When Ir(CH2CHCH2)3* dissociation to Ir(CH2CHCH2)2(CH2CCH2)* + H* on CH2CHCH2/Ir(111) with 3.1 CH2CHCH2 species/nm² (1.61 nm² cell) is calculated with harmonic transition-state theory on r2SCAN+rVV10//rev-vdW-DF2 (remark: the same calculation in rev-vdW-DF2 missed its lab check on clean surfaces' barriers; may be too fast, as any rise to the separated fragments isn't counted), the log10 of the forward rate constant in s⁻¹ (200 °C) is 7.9, the log10 of the forward rate constant in s⁻¹ (300 °C) is 9.0 and the log10 of the forward rate constant in s⁻¹ (400 °C) is 9.7.
We ran harmonic transition-state theory on rev-vdW-DF2 on the reaction Al(Me-amd)* → Al* + Me-amd* on Al/Cu-terminated θ-CuAl2(101) (Me-amd: N,N'-dimethylacetamidinate) (remark: this method missed its lab check on barriers) and found that its log10 of the forward rate constant in s⁻¹ (200 °C) is 6.6, its log10 of the forward rate constant in s⁻¹ (300 °C) is 7.5, its log10 of the forward rate constant in s⁻¹ (400 °C) is 8.2 and its log10 of the backward rate constant in s⁻¹ (300 °C, per site at unit coverages) is 9.2.